First-principles data

We ran r²SCAN+D3(BJ) on MgCu2SiS2Te2 [C2] (remark: doubtful) and found that its hole eff. mass (directional harmonic avg.) is 0.534 m_0.

When RaPbTeO$_{6}$ [P312] is calculated with LDA (remark: doubtful), the hole eff. mass (directional harmonic avg.) is 2.775 m_0.

When Pb$_{2}$SeBr$_{2}$ [R$\bar{3}$m] is calculated with rVV10, the hole eff. mass (directional harmonic avg.) is 0.479 m_0, the Hill shear modulus is 12.11 GPa, the Young's modulus E in the Hill approximation is 31.34 GPa, the elastic modulus C$_{11}$ is 48.96 GPa and the elastic modulus C$_{12}$ is 16.15 GPa.

When MgPb$_{4}$Te$_{2}$S$_{2}$Se [C2/m] is calculated with LDA, the hole eff. mass (directional harmonic avg.) is 0.147 m_0.

When half-Heusler TaIrSn is calculated with r2SCAN, the hole eff. mass (directional harmonic avg.) is 0.682 m_0, the Hill shear modulus is 83.63 GPa, the Young's modulus E in the Hill approximation is 220.0 GPa, the elastic modulus C$_{11}$ is 298.7 GPa and the elastic modulus C$_{12}$ is 148.8 GPa.

When KMg4Bi3 [R-3m] is calculated with mTASK, the hole eff. mass (directional harmonic avg.) is 0.299 m_0.

When AgCaCoH$_{6}$ [F$\bar{4}$3m] is calculated with LDA, the hole eff. mass (directional harmonic avg.) is 1.206 m_0, the Hill shear modulus is 41.31 GPa, the Young's modulus E in the Hill approximation is 105.2 GPa, the elastic modulus C$_{11}$ is 128.2 GPa and the elastic modulus C$_{12}$ is 52.10 GPa.

When K$_{2}$AlTlTe$_{4}$ [I$\bar{4}$2m] is calculated with r²SCAN+D3(BJ), the hole eff. mass (directional harmonic avg.) is 0.659 m_0 and the alloy formation enthalpy from the I4/mcm parent compounds KTlTe$_{2}$ and KAlTe$_{2}$ is 7.608 meV per atom.

We ran WC on LiZrPtGa [F$\bar{4}$3m] (remark: doubtful) and found that its hole eff. mass (directional harmonic avg.) is 0.735 m_0.

We ran LDA on InSiS$_{3}$ [P$\bar{3}$1m] and found that its hole eff. mass (directional harmonic avg.) is 1.306 m_0, its Hill shear modulus is 19.61 GPa, its Young's modulus E in the Hill approximation is 49.82 GPa, its elastic modulus C$_{11}$ is 126.7 GPa and its elastic modulus C$_{12}$ is 39.32 GPa.

We ran GAM on LiSrAs [P4/nmm] (remark: doubtful) and found that its hole eff. mass (directional harmonic avg.) is 0.285 m_0.

We ran r2SCAN on Al$_{4}$PAsSb$_{2}$ [Amm2] and found that its hole eff. mass (directional harmonic avg.) is 0.243 m_0.

When CsNbO$_{3}$ [R3m] is calculated with LDA (VWN) (remark: doubtful), the hole eff. mass (directional harmonic avg.) is 2.150 m_0.

We ran rMS-RPBEl on SrPtO$_{3}$ [P6$_{3}$22] and found that its hole eff. mass (directional harmonic avg.) is 2.344 m_0.

When In2CdF4 [I4/mmm] is calculated with LDA (VWN), the hole eff. mass (directional harmonic avg.) is 0.763 m_0.

We ran r2SCAN on In$_{6}$AlAs$_{7}$ [R3m] and found that its hole eff. mass (directional harmonic avg.) is 0.065 m_0.

When RbKSeS [P3m1] is calculated with PBEsol, the hole eff. mass (directional harmonic avg.) is 1.784 m_0, the Hill shear modulus is 9.49 GPa, the Young's modulus E in the Hill approximation is 24.03 GPa, the elastic modulus C$_{11}$ is 35.61 GPa and the elastic modulus C$_{12}$ is 18.36 GPa.

When CaZnHgF$_{6}$ [Imm2] is calculated with r2SCAN (remark: doubtful), the hole eff. mass (directional harmonic avg.) is 4.813 m_0.

We ran BEEF-vdW on CsCaP [P4/nmm] and found that its hole eff. mass (directional harmonic avg.) is 1.340 m_0, its Hill shear modulus is 11.71 GPa, its Young's modulus E in the Hill approximation is 29.52 GPa, its elastic modulus C$_{11}$ is 46.28 GPa and its elastic modulus C$_{12}$ is 7.27 GPa.

When Ba4In2AlGaO10 [Imm2] is calculated with AM05 (remark: doubtful), the hole eff. mass (directional harmonic avg.) is 0.700 m_0.

We ran LDA on Y$_{2}$Tl$_{2}$SSe$_{3}$ [P3m1] and found that its hole eff. mass (directional harmonic avg.) is 0.285 m_0.

We ran r2SCAN on ZnGa$_{2}$Se$_{3}$S [Cm] (remark: doubtful) and found that its hole eff. mass (directional harmonic avg.) is 0.377 m_0.

We ran r2SCAN on Rb2KTeH [P4/mmm] and found that its hole eff. mass (directional harmonic avg.) is 0.842 m_0.

We ran r2SCAN on MgZnSi$_{2}$Sb$_{3}$P [P1] and found that its hole eff. mass (directional harmonic avg.) is 0.191 m_0 and its alloy formation enthalpy from the I$\bar{4}$ parent compounds MgZnSi$_{2}$P$_{4}$ and MgZnSi$_{2}$Sb$_{4}$ is 26.41 meV per atom.

When Cd2Hg2SeS3 [C2] is calculated with HSE06, the hole eff. mass (directional harmonic avg.) is 0.232 m_0 and the alloy formation enthalpy from the I$\bar{4}$2d parent compounds CdHgSe$_{2}$ and CdHgS$_{2}$ is 3.262 meV per atom.

We ran AM05 on Ba4Hf3PbO12 [P4/mmm] and found that its hole eff. mass (directional harmonic avg.) is 0.623 m_0.

When Ag$_{2}$LuGaSe$_{4}$ [I$\bar{4}$] is calculated with PBEsol (remark: doubtful), the hole eff. mass (directional harmonic avg.) is 1.909 m_0.

We ran PBEsol on Al$_{3}$As$_{2}$Sb [P3m1] and found that its hole eff. mass (directional harmonic avg.) is 0.227 m_0, its Hill shear modulus is 35.02 GPa, its Young's modulus E in the Hill approximation is 88.89 GPa, its elastic modulus C$_{11}$ is 116.6 GPa and its elastic modulus C$_{12}$ is 40.07 GPa.

We ran r2SCAN on LiSr$_{2}$O$_{6}$I [R$\bar{3}$] (remark: doubtful) and found that its hole eff. mass (directional harmonic avg.) is 1.967 m_0.

We ran PBEsol on ScInN$_{2}$ [P4/nmm] and found that its hole eff. mass (directional harmonic avg.) is 0.486 m_0, its Hill shear modulus is 122.2 GPa, its Young's modulus E in the Hill approximation is 303.0 GPa, its elastic modulus C$_{11}$ is 374.7 GPa and its elastic modulus C$_{12}$ is 79.64 GPa.

When SnGe$_{2}$SeTe$_{2}$ [P3m1] is calculated with LDA, the hole eff. mass (directional harmonic avg.) is 0.105 m_0, the Hill shear modulus is 31.53 GPa, the Young's modulus E in the Hill approximation is 76.58 GPa, the elastic modulus C$_{11}$ is 104.2 GPa and the elastic modulus C$_{12}$ is 22.95 GPa.

When Sr$_{4}$As$_{2}$HBr [R$\bar{3}$m] is calculated with optB88-vdW, the hole eff. mass (directional harmonic avg.) is 0.765 m_0, the Hill shear modulus is 15.76 GPa, the Young's modulus E in the Hill approximation is 39.45 GPa, the elastic modulus C$_{11}$ is 57.61 GPa and the elastic modulus C$_{12}$ is 24.24 GPa.